Calculated properties

According to AM05, Fe2In3 (P-3m1, trigonal) ((0001) biaxial strain, ε = -1%) has a density of electronic states g(E) within roughly 0.2 eV on either side of the Fermi level of 0.596 states/eV per atom, a spin polarization near EF of -50.75 % and a largest local spin magnetic moment μ_spin of 2.176 μ_B.
According to SevenNet-l3i5 (machine-learned potential), BaBiF6 (R-3m, rhombohedral) (at 4 GPa) has a volume of 15.8 Å³/atom.
At the GGA-PBEsol level, Cr5Te6Se2 (C2/m, monoclinic) shows an average Cr-site bond length (first coordination sphere) of 2.713 Å.
According to GGA-PBEsol, VZnGa (P6_3/mmc, hexagonal) has a density of electronic states g(E) within roughly 0.2 eV on either side of the Fermi level of 0.626 states/eV per atom, a spin polarization near EF of 43.66 %, a largest local spin magnetic moment μ_spin of 0.945 μ_B, a MAE per atom (> 0 for easy axis) of -0.066 meV/atom, a magnetocrystalline anisotropy energy density (positive for an easy axis) of -0.770 MJ/m³ and an orbital magnetic moment μL of the most magnetic species of -0.015 μ_B.
According to GGA-PBEsol, CeWO4 (C2/c, monoclinic) has an average distance from the W site to its 4 nearest neighbors of 1.914 Å.
At the rMS-RPBEl level, Cu6AlGe (P4/mmm, tetragonal) (at the lattice parameters of Cu6InGe) shows a density of electronic states g(E) within roughly 0.2 eV on either side of the Fermi level of 0.311 states/eV per atom.
At the MACE-MPA-0 (machine-learned potential) level, Ti4CoRh (P4/mmm, tetragonal) shows a ΔEf of -0.45 eV per atom.
At the r²SCAN level, Sc6FeZn5 (Immm, orthorhombic) shows a calculated band-gap energy of 0.00 eV.
At the RS-DDH level, CsFeF6 (R-3) shows a net magnetization of 0.38 μB/atom.
At the PET-MAD-S 1.6 (machine-learned potential) level, K2SrTa2O7 (I4/mmm) (-3% uniaxial strain along [110]) shows an E_strain of 8.385 meV/atom and a uniaxial tensile stress (negative in compression) of -6.247 GPa.
At the GGA-PBEsol level, hexagonal InGaO3 (at the lattice parameters of InAlO3) shows a c33 of 347.9 GPa, a c44 of 97.74 GPa, a Poisson's ratio νH in the Hill approximation of 0.350, a longitudinal sound speed in the polycrystalline material of 6.991 km s⁻¹, a polycrystalline transverse sound velocity of 3.355 km s⁻¹ and a θD^el of 506.1 K.
According to PET-MAD-S 1.6 (machine-learned potential), AuLi8 (I4/mmm, tetragonal) has a volume of 18.0 Å³/atom.